Computed values

With PBEsol0, we obtain for defect chalcopyrite CdAl<sub>2</sub>Te<sub>4</sub> a calculated band-gap energy of 3.08 eV.